Formula	Symmetry	Functional	Remark	Top optical phonon [cm-1]
Y2Mn3CoSi4	P-4m2	r2SCAN	doubtful; without LO-TO splitting	397
In3 Os1	P42/mnm, no. 136	SevenNet-0 (machine-learned potential)	without LO-TO splitting	180
Pb2NbIrO6	Fm-3m	LDA	without LO-TO splitting	829
LiNbTe2	P63/mmc	r2SCAN	without LO-TO splitting	341